MgLu2Ga in Fm-3m, (110) surface, 5.0 Å film by PBEsol → WF 3.8 eV
HfSnSe$_{2}$Te$_{2}$ in Pm, no. 6, atomically thin sheet, 1-layer by PBE+D3(BJ) (remark: doubtful) → WF 5.0 eV